Computed values

Mg-Sc-Ir compound MgSc2Ir (P4/mmm, no. 123), at the lattice parameters of MgSc2Ni
functional: r²SCAN
remark: doubtful
avg. Fermi velocity vF: 2.726 10⁵ m/s

Ga-Zn compound Ga2Zn (C2/m, no. 12)
functional: HISS+SOC
remark: doubtful
avg. Fermi velocity vF: 15.62 10⁵ m/s

Ru-Pt-Ga compound RuPtGa2 (P4/mmm, no. 123)
functional: LAK
remark: doubtful
avg. Fermi velocity vF: 5.951 10⁵ m/s

Ca-Pt-Au compound Ca2PtAu (P4/mmm, no. 123)
functional: WC
avg. Fermi velocity vF: 6.775 10⁵ m/s

V-Mo-Ir compound V2MoIr (Fm-3m, no. 225)
functional: r²SCAN
remark: doubtful
avg. Fermi velocity vF: 3.109 10⁵ m/s

Lu-Zr compound Lu3Zr (Pm-3m, no. 221)
functional: LDA
remark: doubtful
avg. Fermi velocity vF: 3.176 10⁵ m/s

titanium bismuth sulfide TiBiS2 (P-6m2, no. 187), strained +3.6% in shear between [11-20] and [0001]
functional: r²SCAN
remark: doubtful
avg. Fermi velocity vF: 7.132 10⁵ m/s

tin arsenide SnAs3 (Pmm2, no. 25)
functional: HSE06
remark: doubtful
avg. Fermi velocity vF: 8.975 10⁵ m/s

L12 Pt3Ti (Pm-3m, no. 221)
functional: LAK
avg. Fermi velocity vF: 2.643 10⁵ m/s

lanthanum copper telluride LaCuTe (P-6m2, no. 187)
functional: PBEsol
remark: doubtful
avg. Fermi velocity vF: 3.351 10⁵ m/s

Zr-Ti-Au compound Zr2TiAu (P4/mmm, no. 123), at the lattice parameters of Zr2TiCu
functional: r2SCAN+rVV10
remark: doubtful
avg. Fermi velocity vF: 2.844 10⁵ m/s

Sr-La compound SrLa (P-3m1, no. 164), at the lattice parameters of CaLa
functional: r2SCAN+SOC
remark: doubtful
avg. Fermi velocity vF: 2.162 10⁵ m/s

Ni-Pt-Cu-Al compound NiPtCuAl (Pmmm, no. 47)
functional: LDA (VWN)
remark: doubtful
avg. Fermi velocity vF: 4.287 10⁵ m/s

Hf-Ni compound HfNi3 (Pm-3m, no. 221)
functional: PBEsol
avg. Fermi velocity vF: 1.430 10⁵ m/s
arithmetic mean of the Voigt and Reuss shear moduli: 86.78 GPa
VRH Young's modulus: 227.6 GPa
second-order elastic constant C11: 292.6 GPa
second-order elastic constant C12: 155.1 GPa
second-order elastic constant C44: 101.4 GPa

zirconium sulfide ZrS (P4/nmm, no. 129), -0.8% (110) biaxial strain
functional: HSE06
remark: doubtful
avg. Fermi velocity vF: 5.220 10⁵ m/s

ScZr2Al (P4/mmm)
functional: optPBE-vdW
remark: doubtful
avg. Fermi velocity vF: 2.270 10⁵ m/s